[DFT (PBEsol)] Cd₄MgO₅ in I-4: lowest optical-branch frequency at the BZ center (negative for an imaginary mode) = 77.87 cm⁻¹
[MS1] (101) OsRb₂O₄ surface in I-42m, 10.2 Å thick layer: valence band maximum below the vacuum level = 4.05 eV
[r2SCAN meta-GGA] (100) CuTi₂H₂ surface in I4/mmm, 7.8 Å thick layer: near-Fermi-level density of states (DOS, window half-width ≈ 0.2 eV) = 0.614 states/eV per atom
[HSE06 hybrid DFT] (0001) Pd₆Ca₂Si surface in R-3m, 5.0 Å thick layer: near-Fermi-level density of states (DOS, window half-width ≈ 0.2 eV) = 0.211 states/eV per atom
[DFT (PBEsol)] Mg3ZnO4 in P-43m, N substituting for O, 1 in 16: substitutional energy = 5.72 eV
[DFT (PBEsol)] Au₂Ta₃ in I4/mmm: volume = 17.2 Å³/atom
[HSE06 hybrid DFT] (10-10) Cu₂Ti surface in P6₃/mmc, 12.5 Å thick layer: near-Fermi-level density of states (DOS, window half-width ≈ 0.2 eV) = 0.393 states/eV per atom, spin polarization near EF = -7.42 %, max. atomic spin moment ms = 1.539 μ_B
[r2SCAN+rVV10] Sn₅Mg₃O₈ in Cmm2, 2D slab, layer number N = 1 (remark: doubtful): valence band maximum below the vacuum level = 5.23 eV
[DFT (PBEsol)] (101) CeSbTe surface in P4/nmm, 7.8 Å thick layer: near-Fermi-level density of states (DOS, window half-width ≈ 0.2 eV) = 3.085 states/eV per atom, spin polarization near EF = 93.48 %, max. atomic spin moment ms = 0.822 μ_B
[DFT (PBEsol)] (100) AuV₂S₄ surface in Imm2, 4.7 Å thick layer: near-Fermi-level density of states (DOS, window half-width ≈ 0.2 eV) = 0.616 states/eV per atom
[r2SCAN+rVV10] (100) Ga₃Co₄Ta surface in I4/mmm, 6.1 Å thick layer: specific surface energy = 2.25 J/m^2
[r2SCAN meta-GGA] Pb₄Mg₄S₇Se in C2/m, neutral missing Mg atom (next to 5 S and 1 Se), calculated in a cell of 32 atoms: mean outward relaxation of the nearest neighbours around the defect = 0.127 angstrom, maximum atomic displacement in the host lattice = 0.194 angstrom